Calculations on Rh3Sb (space group Pm-3m) with r2SCAN meta-GGA yield a cell volume per atom of 15 Å^3/atom.
With r2SCAN meta-GGA, we obtain for Cd2MnS3 (space group Cm) a bulk elastic modulus of 60 GPa.
Calculations on TiMo3 (space group Immm) with G0W0 from r²SCAN yield a G0W0 electron lifetime at 2 eV of 12.2 fs, an inelastic mean free path of electrons at 2 eV from one-shot GW of 5.6 nm, an inelastic mean free path of electrons at 5 eV from one-shot GW of 1.1 nm, a τh at 2 eV (G₀W₀) of 6.4 fs and an inelastic mean free path (IMFP) of 2 eV holes from G₀W₀ of 1.8 nm.
Experiment gives Al2SiO5 (Pnnm) a bulk modulus of 162 GPa (andalusite, 298 K, adiabatic, isotropic average). With a learned potential, Reuss's bound at 300 K, on a structure that the potential relaxed and DFT didn't, we obtain for Al2SiO5 (space group Pnnm) a Reuss bulk modulus at 300 K from a machine-learning interatomic potential of 154.3 GPa.
With HSE06 hybrid DFT, we obtain for Cu2CdIn2S5 (space group Cm) a cell volume per atom of 22 Å^3/atom.
Calculations on monoclinic Li2ZrO3 (space group C2/c) with AMSET (on r²SCAN's bands) yield a μe in the photodiode of 35.7 cm² V⁻¹ s⁻¹ and a hole mobility in the photodiode of 6.8 cm² V⁻¹ s⁻¹.
Calculations on V10Ge3Si3 (space group Fmm2) (wavelength: 800, thickness: 10) with PBEsol, from the optical spectrum yield a Drude plasma energy ħω_p of 1.96 eV.
Calculations on Sc3VO (space group P4/mmm) with r2SCAN meta-GGA yield a bulk elastic modulus of 97 GPa.
With r2SCAN meta-GGA, we obtain for a (21-3) slab of Sc2Hf3Ge4 (space group P21/c) a work function φ of 3.8 eV.
Calculations on a (021) slab of LiCaNi2Ge2 (space group Pmn21) (nonmagnetic calculation) with r2SCAN meta-GGA yield a specific surface energy of 1.0 J/m2.
Calculations on a (210) slab of lacunar spinel GaTa4Se8 with r2SCAN meta-GGA yield a work function φ of 4.5 eV.
Measurements on TiOF (rutile, P42/mnm) find a density of 4.22 g/cm³ (X-ray density, X-ray cell). Calculations on TiOF (space group Pmn21) with rev-vdW-DF2 yield a density ρ of 3.97 g/cm^3, a decomposition energy (negative if stable) of 86 meV per atom and an electronic DOS g(EF) of 0.48 per eV per atom.
Calculations on Y3SnC (space group Pm-3m) with r2SCAN meta-GGA yield a modulus of rigidity of 68 GPa and an E of 161 GPa.
Calculations on HgCd3S4 (space group P-43m) with HSE06 hybrid DFT yield a theoretical bandgap energy of 1.7 eV.
Calculations on SrZn2O3 (space group Immm) with PBEsol, with the gap widened to HSE06's yield a high-frequency dielectric constant with the band gap corrected to the HSE06 value of 4.0 and a static relative permittivity εr with the bandgap opened to match HSE06 of 27.3.
With r²SCAN+U, we obtain for Ca4MnFe3O10 (space group P21/c) a MFP above which phonons contribute half of κL at 300 K from the Boltzmann transport equation with r²SCAN+U of 30.8 nm and a four-phonon scattering fraction for heat-carrying modes at 300 K from the Boltzmann transport equation with r2SCAN+U of 6.2 %.